Compound & Case & Theory & Remark & Thermochemical threshold energy at 0 K [eV] \\
\hline
dipolar dissociation (DD) channel e⁻ + GeCl3(NCO) → [NCO]⁻ + [GeCl3]⁺ + e⁻ (gas phase) & - & ωB97M-V//ωB97X-D3(BJ) & not checked against measurements & 8.85 \\
gas-phase dissociative electron attachment e⁻ + SiCl(OMe)2 → SiCl(OMe) + OCH3⁻ & - & PBE0-D3(BJ)//ωB97X-D3(BJ) & not checked against measurements & 1.44 \\
gas-phase ion-pair formation e⁻ + GeCl3(NEtMe) → GeCl2(NEtMe)⁺ + Cl⁻ + e⁻ & - & r2SCAN-D4//ωB97X-D3(BJ) & not checked against measurements & 7.46 \\
gas-phase dissociative ionization e⁻ + PCl2(NHtBu) → PCl2 + NHtBu⁺ (rearranged) + 2 e⁻ & - & B2GP-PLYP-D3(BJ)//ωB97X-D3(BJ) & not checked against measurements & 8.21 \\
gas-phase EI fragmentation GeCl3(NC4H8) + e⁻ → [GeCl2(NC4H8)]⁺ + Cl + 2e⁻ & ligand: pyrrolidino & r2SCAN-D4//ωB97X-D3(BJ) & not checked against measurements & 10.95 \\
the gas-phase ion-pair formation e⁻ + GeCl3(OH) → GeCl3⁺ + OH⁻ + e⁻ & - & B2GP-PLYP-D3(BJ)//ωB97X-D3(BJ) & not checked against measurements & 10.87 \\
gas-phase dissociative electron attachment e⁻ + BCpCl2 → BCpCl + Cl⁻ & - & PBE0-D3(BJ)//ωB97X-D3(BJ) & not checked against measurements & 1.26 \\
SbCl + O⁻ channel of DEA to gaseous SbOCl & - & B2GP-PLYP-D3(BJ)//ωB97X-D3(BJ) & not checked against measurements & 3.15 \\
gas-phase dissociative ionization e⁻ + Fe(C4H6) → Fe + 1,3-C4H6⁺ + 2 e⁻ & ligand: butadiene & B2GP-PLYP-D3(BJ)//ωB97X-D3(BJ) & not checked against measurements & 9.44 \\
the gas-phase dissociative ionization e⁻ + As(NMe2)2 → As(NMe2)⁺ + NMe2 + 2 e⁻ & - & CCSD(T)//ωB97X-D3(BJ) & not checked against measurements & 9.17 \\
gas-phase EI fragmentation HfF(NH3) + e⁻ → [Hf(NH3)]⁺ + F + 2e⁻ & - & B2GP-PLYP-D3(BJ)//ωB97X-D3(BJ) & not checked against measurements; spin-contaminated & 12.51 \\
GaCl2 + Br⁻ channel of DEA to gaseous GaCl2Br & - & CCSD(T)//ωB97X-D3(BJ) & not checked against measurements & 0.32 \\
gas-phase dissociative ionization e⁻ + SiH3(tBu) → SiH3⁺ + tBu + 2 e⁻ & - & ωB97M-V//ωB97X-D3(BJ) & not checked against measurements & 11.35 \\
gas-phase reaction e + Cu(N2) → N2⁺ + Cu + 2e & - & CCSD(T)//ωB97X-D3(BJ) & not checked against measurements & 15.56 \\
the gas-phase dissociative ionization e⁻ + ReO(NMe2) → Re(NMe2) + O⁺ + 2 e⁻ & - & ωB97M-V//ωB97X-D3(BJ) & not checked against measurements & 20.53 \\
the gas-phase dissociative ionization e⁻ + SiCpH3 → SiH3 + Cp⁺ + 2 e⁻ & - & PBE0-D3(BJ)//ωB97X-D3(BJ) & not checked against measurements & 11.11 \\
the gas-phase dissociative ionization e⁻ + ZrCl3(StBu) → ZrCl3⁺ + StBu + 2 e⁻ & - & B2GP-PLYP-D3(BJ)//ωB97X-D3(BJ) & not checked against measurements & 11.62 \\
gas-phase ion-pair formation e⁻ + ZnCl(hmds) → Zn(hmds)⁺ + Cl⁻ + e⁻ & hmds: bis(trimethylsilyl)amido & ωB97M-V//ωB97X-D3(BJ) & not checked against measurements & 8.36 \\
the gas-phase dissociative electron attachment e⁻ + (COF)2 → OCFCO + F⁻ & parent molecule: oxalyl fluoride & r2SCAN-D4//ωB97X-D3(BJ) & not checked against measurements & 1.57 \\
O⁻ + MnF⁺ ion-pair channel of gas-phase MnOF under electron impact & - & r2SCAN-D4//ωB97X-D3(BJ) & not checked against measurements & 10.92 \\
reaction AlClI(g) + e⁻ → AlCl⁻(g) + I(g) & - & PBE0-D3(BJ)//ωB97X-D3(BJ) & not checked against measurements & 1.48 \\
gas-phase ionizing electron–AlCl2(OSiH3) collision yielding AlCl2 + SiH3O⁺ + 2e (fragment ion rearranged) & - & r2SCAN-D4//ωB97X-D3(BJ) & not checked against measurements & 11.81 \\
the gas-phase ion-pair formation e⁻ + MoCl5(NHMe) → MoCl5⁻ + NHMe⁺ (rearranged) + e⁻ & - & r2SCAN-D4//ωB97X-D3(BJ) & not checked against measurements & 3.91 \\
the gas-phase dissociative electron attachment e⁻ + GaMe2(NMe3) → GaMe2⁻ + NMe3 & - & PBE0-D3(BJ)//ωB97X-D3(BJ) & not checked against measurements & -0.17 \\
the gas-phase dissociative ionization e⁻ + SnOBr2 → SnOBr + Br⁺ + 2 e⁻ & - & ωB97M-V//ωB97X-D3(BJ) & not checked against measurements & 13.88 \\
the gas-phase dissociative ionization e⁻ + Y(vinyl)Cl2 → YCl2 + C2H3⁺ + 2 e⁻ & - & CCSD(T)//ωB97X-D3(BJ) & not checked against measurements & 12.16 \\
RhS + S⁻ channel of DEA to gaseous RhS2 & - & CCSD(T)//ωB97X-D3(BJ) & not checked against measurements; some of this molecule's thresholds have a large triples correction; a ground state's spin is unsure; a species has a lower, rearranged form & 1.23 \\
gas-phase dissociative electron attachment e⁻ + GeCl(NMe2) → GeCl + NMe2⁻ & - & B2GP-PLYP-D3(BJ)//ωB97X-D3(BJ) & not checked against measurements & 2.95 \\
gas-phase dissociative electron attachment e⁻ + Sr(C5Me5) → Sr + C5Me5⁻ & - & r2SCAN-D4//ωB97X-D3(BJ) & not checked against measurements & 1.60 \\
the gas-phase dissociative ionization e⁻ + BH2(OH2) → BH2 + H2O⁺ + 2 e⁻ & - & PBE0-D3(BJ)//ωB97X-D3(BJ) & not checked against measurements; the neutral has a lower form & 13.06 \\
Nb⁺ + OH⁻ ion-pair channel in electron collisions with gas-phase Nb(OH) & - & CCSD(T)//ωB97X-D3(BJ) & not checked against measurements; an atom's spin-orbit lowering may be too small & 9.77 \\
the gas-phase dissociative ionization e⁻ + Mo(MeCp)(CO)2(NO) → Mo(CO)2(NO)⁺ + MeCp + 2 e⁻ & - & ωB97M-V//ωB97X-D3(BJ) & not checked against measurements & 11.65 \\